At the B2GP-PLYP-D3(BJ)//ωB97X-D3(BJ) level, the reaction W(CO)₂(NH₃)(g) + e⁻ → W(CO)₂⁻(g) + NH₃(g) (remark: not checked against measurements) shows a minimum energy thermochemically required for the reaction at 0 K of -0.08 eV.
At the r²SCAN+rVV10//rev-vdW-DF2 level, the reaction Al(EtCp)(CH3)* → Al(EtCp)* + CH3* on Al/Ir-terminated IrAl(110) (remark: this method puts whole depositions too far uphill) shows a reaction energy for separately adsorbed reactants and products of 0.52 eV.
According to optB88-vdW//rev-vdW-DF2, Al(C₂H₅)₃I on Al-terminated Al₃Ti(110) (remark: the same calculation in rev-vdW-DF2 missed its lab check) has a formation energy w.r.t. Al(s) + CH₄(g) + HI(g) + H₂(g) of 1.56 eV.
According to LAK on r²SCAN geometries, an O atom (bonded to 3 In and 1 Ga; 3.61 Å from the defect) at interstitial H (charge +1; as a hydroxyl; nearest metals Ga at 2.4 Å, In at 2.6 Å, In at 2.6 Å, In at 2.9 Å and In at 3.2 Å) in amorphous In-Ga oxide (In:Ga = 1:1) (remark: such values missed their lab check; a learned potential made the glass) has a C_Q (e²qQ/h) of ¹⁷O of 1.49 MHz.
At the HSE06 ΔSCF on r²SCAN geometries level, Liᵢ in zinc-blende GaAs (F-43m) (charge +1, atom: Li with 4 As at 2.50 Å and 6 Ga at 2.89 Å, part of the defect) (remark: such values missed their lab check, which had only other elements; one k-point can split like atoms by about 0.3 eV) shows a ΔE_B(Li 1s) relative to Li_Ga (q = -2) of 3.12 eV.
At the r²SCAN+rVV10 level, the reaction Si(nPr)Cl3 → SiC3H7Cl2* + Cl* (Si(nPr)Cl3 = trichloro(propyl)silane) on a-Al₂O₃ (7.2 OH/nm²) (1.11 nm² cell) (remark: not checked against measurements; one patch of a glass that a learned potential made; other bonds change too; the slab has a lower form) shows an energy change from isolated reactants to adsorbed products, surface annealed of -1.58 eV.
At the HSE06 level, polar o-HfO₂ with 18.8% of the cations replaced by Fe and 4.69% of the O sites left vacant as compensation (stress-free, one quasi-random Hf26Fe6O61 cell) shows an average clamped static dielectric constant of 23.0, a static relative permittivity ε_r along the long axis a at constant strain of 19.2, an ε_22(0), electronic plus ionic, at fixed strain of 23.6 and an ε_33^S (static, polar axis c) of 26.2.
At the B2GP-PLYP-D3(BJ)//ωB97X-D3(BJ) level, the gas-phase dissociation ZnMe(dmp) → Zn(dmp) + CH3 (dmp: 3-dimethylaminopropyl) (remark: not checked against measurements) shows a BDE at 0 K of 3.11 eV.
According to r²SCAN with a full core hole, an O atom (neighbours Ga at 1.80 Å (which has 4 O), In at 2.08 Å (6 O), In at 2.31 Å (5 O)) in melt-quenched amorphous InGaZnO₄ (quench rate 3 K/ps) (defect-free, quenched sample 1, 1 eV broadening, energy scale calibrated to ZnO's measured peak) (remark: not checked against measurements; a learned potential made the glass) has a maximum cross-section σ_max of the 1st of 2 O K-edge absorption peaks of 0.98 Mb and an O K-edge XANES peak height (absolute cross section, 2nd of 2 peaks) of 0.90 Mb.
At the optB88-vdW//r²SCAN+rVV10 level, the reaction [C3H7O]* + Hf(NMe2)4 → NMe2* + [C3H7O]Hf(NMe2)3 (Hf(NMe2)4 = tetrakis(dimethylamido)hafnium) at a full inhibitor layer of isopropanol (bound by iPrOH → C3H7O* + ½ H2; 3.8 per nm²), less one molecule per cell, on bare Ru(0001) (1.57 nm² cell) (remark: not checked against measurements; from a constrained structure, not a true saddle; the top may be a constrained point on the way into the layer) shows an E_TS relative to the separated reactants of -0.18 eV.
At the r²SCAN ΔSCF on r²SCAN+rVV10 geometries level, a C atom (in CH3In; bonded to 3 H and In) of reacted InMe3 (split into CH3In (on N) and 2 × CH3 (on Al)) on bare AlN(10-10) (coverage 1.08 per nm²) (remark: its lab check passed, but had no case like this; other products may be lower) shows a C 1s core-level binding energy (CLBE, from the surface's pre-adsorption vacuum level, aligned to one measured peak) of 289.48 eV.
According to PBEsol on r²SCAN geometries, the model's 5 Hf atoms bonded to five O and one Al in the amorphous HfO2 in a stack of amorphous HfO2 between Ti3AlC(001) electrodes (remark: atoms' shifts narrowly missed their lab check; one small model of the interface; the stack's own moments are left out; the shift's zero is unsure by a few tenths of an eV; the frozen core made Hf's shifts 21% too large in test molecules) has a mean Hf 4f binding energy shift in the initial-state approximation, relative to the average binding energy in amorphous HfO₂ at 3–5.5 Å from the metal of -0.37 eV, a minimum Hf 4f initial-state CLS with respect to the average line position 3–5.5 Å from the metal in a-HfO₂ of -0.81 eV and a highest initial-state Hf 4f chemical shift referenced to the mean peak position in amorphous HfO₂ between 3 and 5.5 Å from the metal of 0.18 eV.
At the PW6B95-D3(BJ)//ωB97X-D3(BJ) level, the gas-phase reaction of PtCl₂(CO)₂ with H₂ giving the oxidative-addition product PtH₂Cl₂(CO)₂ (remark: the same calculation in ωB97M-V missed its lab check on transition metals' reaction enthalpies) shows a 298 K reaction enthalpy of 91.6 kJ/mol.
According to ωB97M-V/SMD//B3LYP-D4, the aqueous reaction with reactants CH₃C(O)OOH and Ge(SiH₃)₂(OSiH₃)₂ and products CH₃COOH and Ge(SiH₃)(OSiH₃)₃ (undissociated molecules at 1 mol/L in pure water, no explicit solvent) (remark: checked against only a few measurements) has a reaction Gibbs energy Δ_rG at 25 °C of -459.9 kJ/mol and a ΔE_elec of reaction of -468.1 kJ/mol.
According to LAK on r²SCAN geometries, an O atom (bonded to 1 In and 3 Zn; 2.93 Å from the defect) at an O vacancy holding one H (charge -1; as H on metal; the missing O was bonded to 1 In and 3 Zn; nearest metals Zn at 1.8 Å, Zn at 2.1 Å, In at 2.2 Å, Zn at 2.4 Å and Zn at 3.3 Å) in amorphous In-Zn oxide (In:Zn = 1:1) (remark: such values missed their lab check; a learned potential made the glass; it may ionize in a larger cell; metals trap two of the electrons, and in HSE06 such forms are almost never as stable as charge +1) has a C_Q (e²qQ/h) of ¹⁷O of 1.16 MHz.
At the scalar-relativistic MP2 level, an isolated pair of neutral Ca and Sc atoms (lowest electronic state found, relative to the separate atoms) (remark: not checked against measurements) shows a pair potential V(r) at r = 1.3 Å of 28.40 eV, a pair potential V(r) at r = 1.4 Å of 19.86 eV, a pair potential V(r) at r = 1.5 Å of 14.06 eV, a pair potential V(r) at r = 1.6 Å of 10.11 eV, a pair potential V(r) at r = 1.8 Å of 5.370 eV and a pair potential V(r) at r = 2.4 Å of 2.350 eV.
According to HSE06-D3(BJ)//r²SCAN+rVV10, the etch step (*Ge)(*GeH)2GeH + HCl(g) → (*Ge)(*GeH)GeHCl + *GeH2 (HCl breaking the Ge-Ge chain bond) on Ge(110) with a monolayer of H (one on each outermost Ge atom) (1.36 nm² cell) (remark: not checked against measurements) has an adsorption energy of the pre-reaction complex (negative if exothermic) of -0.18 eV and a product energy relative to the separated reactants of 0.39 eV.
At the r²SCAN+rVV10//rev-vdW-DF2 level, the reaction SiOH* → OH* + Si* on Si-terminated hexagonal MoSi2(10-11) (remark: the same calculation in rev-vdW-DF2 missed its lab check) shows an E_TS − E_IS, with the adsorbed reactant as initial state of 0.99 eV.
At the rev-vdW-DF2 level, chlorine-assisted abstraction SiH₄* + Cl* → SiH₃* + HCl* on Rh(111) precovered with 4.0 Cl per nm² (1.01 nm² cell) (remark: this method missed its lab check on clean surfaces' barriers; an adsorbed state may be short-lived; it may split as it lands; the saddle has no imaginary mode on a rigid slab; a lower path, on which other bonds change too, may exist; DFT didn't follow the whole path) shows an E_a relative to separately adsorbed reactants of 0.22 eV.
According to ωB97M-V/SMD//B3LYP-D4, the second intermediate in the aqueous oxidation of the Si-Sb bond of SiH2(OH)-SbH2 (a cluster model of antimony-doped silicon) by H2O2 (3 further explicit waters, etchant at 1 mol/L, multistep oxidation; at this point: with the bond broken and a new group on the center) has a central Si atomic charge (IAO) of 1.37 e and a q_IAO(leaving Sb) of -0.48 e.
At the r²SCAN+rVV10 level, the reaction O-H* + WF6 → O-WF5* + HF (first ligand exchange) on hydroxylated monoclinic ZrO2(-111), with 4.5 bridging OH per nm² (1.33 nm² cell) (remark: this method missed its lab check on barriers; other bonds change too) shows an activation barrier (from the start of the path) of 0.87 eV, a TS energy relative to isolated reactants of -1.97 eV and a reverse activation barrier E_a,r with respect to the adsorbed products of 1.12 eV.
According to optB88-vdW//rev-vdW-DF2, an adlayer of atomic H on Si-terminated C49-TiSi2(021) (axes a < c < b) (1.36 nm² cell) (remark: not checked against measurements; the surface itself rearranges) has an adsorbate formation energy averaged over the layer, 22.1 nm⁻², with the chemical potential set by H₂(g) of -0.09 eV and an adsorbate formation energy averaged over the layer, 23.6 nm⁻², with the chemical potential set by H₂(g) of -0.07 eV.
According to HSE06, Sb_Si in sinoite (Si₂N₂O) (charge 0, spin 1/2, about C1 symmetry, nucleus: Si with 1 O at 1.64 Å and 3 N at 1.71 to 1.73 Å, 3.09 Å from the atom with the most spin) has an atomic spin population (Voronoi partitioning) of 0.001 electrons, a s contribution to the site's PAW-sphere spin magnetisation of -0.001 electrons, a net p-electron spin within the atom's projector augmented-wave sphere of -0.001 electrons and a d-orbital spin population in the atom's PAW sphere of 0.001 electrons.
According to r²SCAN ΔSCF on r²SCAN+rVV10 geometries, a surface Hf atom (bonded to 6 O, and to N of the adsorbate; 1.8 Å below the adsorbate-free surface's top heavy atom; one of 2 alike) beside the adsorbed product of the step O-H* + HfCp(NMe2)3 → O-Hf(C5H5)(NMe2)2* + HNMe2 on (-111)-oriented monoclinic HfO₂ after surface hydroxylation (2.3 × 10¹⁴ terminal and 2.3 × 10¹⁴ bridging OH groups/cm²) (coverage 0.76 per nm²) (remark: its lab check passed, but had no case like this; the product may have lower forms; less sure for a transition metal in a compound) has a binding energy offset of the hafnium 4f7/2 photoemission peak from the substrate's own peak of 0.00 eV, a ΔBE_initial(Hf 4f7/2) vs. substrate peak of 0.04 eV and a final-state (screening) contribution to the Hf 4f7/2 binding energy shift from the substrate line of -0.04 eV.
According to scalar-relativistic r²SCAN, an isolated pair of neutral Fe and Rb atoms (lowest electronic state found, spin-unrestricted) has a net number of unpaired spins at a separation of 0.6 Å of 1, a net number of unpaired spins at a separation of 0.7 Å of 1, a net number of unpaired spins at a separation of 0.8 Å of 1, a net number of unpaired spins at a separation of 0.9 Å of 1, a net number of unpaired spins at a separation of 1 Å of 1 and a net number of unpaired spins at a separation of 1.1 Å of 1.
At the scalar-relativistic r²SCAN level, a free pair of neutral copper and indium atoms (lowest electronic state found) shows a highest occupied orbital eigenvalue ε_H at 0.3 Å of -1.77 eV, a highest occupied orbital eigenvalue ε_H at 0.35 Å of -6.11 eV, a highest occupied orbital eigenvalue ε_H at 0.4 Å of -6.92 eV, a highest occupied orbital eigenvalue ε_H at 0.45 Å of -6.33 eV, a highest occupied orbital eigenvalue ε_H at 0.5 Å of -5.83 eV and a highest occupied orbital eigenvalue ε_H at 0.6 Å of -5.15 eV.
At the r²SCAN+rVV10 level, a substrate-free film of 6 cation layers cut parallel to (10-10) from a wurtzite-type ZnO crystal (P63mc) (2×1 cell, bare) (remark: not checked against measurements) shows a surface formation energy (mean of both faces) of 1.3 J m⁻², a total energy with respect to the bulk wurtzite structure (space group P63mc) of 225.9 meV per cation and a vacuum-level difference ΔE_vac between the two sides (absolute value) of 0.01 eV.
According to PBEsol, Pd3Pb2Te2 (Pmmn) (r2SCAN structure, axes a < c < b) has a ballistic conductance per unit area across the (111) plane of 0.226 ×10¹⁵ S/m².
According to LC-ωPBE-D3(BJ)/SMD//B3LYP-D4 with no outer waters, the aqueous conversion of [Mn(HO2)2(H2O2)(OH)(H2O)2] (octahedral, quintet, ligand bound by 2 O and 1 OH, protonated at O ×3 and coordinated O) to [Mn(HO2)3(H2O)2] (square pyramidal, quintet, ligand bound by 3 O, protonated at O ×3) (balanced by liquid water; ligand, in any protonation state: peroxide) (remark: not checked against measurements) has a ΔG° at 25 °C of -10.0 kJ/mol.
According to HSE06, a Si vacancy (V_Si) near the interface of a coherent Si₀.₇₅Ge₀.₂₅ film on Si(001) (2.0 Å into the Si from interface 1, at a site bonded to 4 Si) (remark: one site in one model; one charge is only metastable; a nearby site is lower; a lower state of another sort isn't counted; this method missed its lab check) has a (+1/0) charge transition level above the Si VBM of 0.14 eV and a (+1/0) charge transition level below the CBM of Si of 0.98 eV.
At the RPBE//rev-vdW-DF2 level, the reaction Co(iPr-dad)2(g) → Co(s) + 10/3 CH3CHCH2(g) + 4 HCN(g) + 2 CH4(g) (iPr-dad: 1,4-diisopropyl-1,4-diazabutadiene) (remark: this method missed its lab check, putting depositions too far uphill) shows a ΔE_el for the reaction of 3.31 eV, a reaction Gibbs energy at 200 °C with all gaseous species at partial pressures of 1 bar of -4.15 eV, a reaction Gibbs energy at 300 °C with all gaseous species at partial pressures of 1 bar of -5.54 eV and a reaction Gibbs energy at 400 °C with all gaseous species at partial pressures of 1 bar of -6.92 eV.
At the LDA level, polar orthorhombic (Pca21) ZrO2 with Mg on 3.12% of the cation sites and compensating vacancies on 1.56% of the O sites (stress-free, one quasi-random Zr31MgO63 cell) shows an average clamped static dielectric constant of 24.6, a static relative permittivity ε_r along the long axis a at constant strain of 21.0, an ε_22(0), electronic plus ionic, at fixed strain of 26.2 and an ε_33^S (static, polar axis c) of 26.6.